First-principles data

At the r²SCAN level, CuAu-I ordered In0.5Ga0.5As (+1.6% isotropic strain within the (001) plane) shows a lowest ω_opt(Γ) (< 0 if imaginary) of 68.32 cm⁻¹.